Simulation summary

At the LDA level, a neutral S-on-Ga antisite in Mg2Ga2S5 (space group P-3m1) (36-atom cell, from the pure elements) (remark: doubtful: it includes the strain energy of another functional's geometry) shows a ΔE_f of 3.25 eV.
According to rev-vdW-DF2, a neutral Au-on-Ga antisite (4-fold site) in SrPdAuGa2 (space group Cmme) (30-atom cell, from the pure elements) (remark: doubtful: it includes the strain energy of another functional's geometry) has a ΔE_f of 0.29 eV.
According to LDA, neutral antisite zinc on the zirconium sublattice in ScZrZn2 (space group P4/mmm) (32-atom host supercell, chemical potentials taken from the elemental phases) (remark: doubtful: it includes the strain energy of another functional's geometry) has a ΔE_f of 0.90 eV.
According to r²SCAN, neutral antisite vanadium on the silver sublattice in Ag3VSe4 (space group P-43m) (32-atom host supercell, chemical potentials taken from the elemental phases) has a ΔE_f of -1.09 eV.